Computed values

[SevenNet-l3i5 (machine-learned potential)] K3NaSe2O6 (P-3, No. 147): compression modulus = 28 GPa
[DFT-LDA] Pb2NbTiO6 (P4/mmm, No. 123), Ta replacing Ti (Ta_Ti), substituted fraction x = 1/4: near-Fermi-level density of states (DOS, window half-width ≈ 0.4 eV) = 0.282 states/eV per atom
[DFT (PBEsol)] (11-20) Ga2NAs surface (P3m1, No. 156), 3.6 Å thick: specific surface energy = 0.15 J/m²
[r2SCAN meta-GGA] ordered Ga0.5Al0.5N (R-3m, No. 166), neutral vacancy on the Al sublattice (V_Al), 32-atom host supercell: net spin magnetic moment per cell = 2.999 μ_B, highest spin magnetic moment among all atomic sites = 0.304 μ_B
[DFT (PBEsol)] SrRuO3 (Imma, No. 74), F replacing O (F_O) (5-fold site), substituted fraction x = 1/18: substitution energy = -0.59 eV
[DFT (PBEsol)] InAlSb2 (P-4m2): compression modulus = 48 GPa
[DFT (PBE)] cubic GaSb: unit-cell edge length a = 6.215 Å, ρ = 5.298 g/cm3, mean nearest-neighbour distance = 2.691 Å, average nearest-neighbor distance around Sb (CN = 4) = 2.691 Å; vs measured: a = 6.096 Å (zincblende, 298 K), density = 5.61 g/cm³ (cubic)
[PET-OMAD-S (machine-learned potential)] (100) ordered ReSi0.5Ge0.5 surface (P21, No. 4), 9.6 Å thick: specific surface energy = 2.12 J/m²